Simulation summary

Ge2Au2Te5 (P-3m1) by rVV10 => enthalpy of formation -0.04 eV per atom
KNaO (F-43m), at 5 GPa by HSE06@PBE => computed minimum direct band gap 3.901 eV